Simulation summary

r2SCAN gives the (0001) facet of trigonal HfTi$_2$C$_2$ [P-3m1] a work function of 4.5 eV.